| formula | symmetry | method | surface energy [J m-2] |
|---|---|---|---|
| (21-30)-oriented CoZn3 surface | P63/mmc | r2SCAN+rVV10 | 1.5 |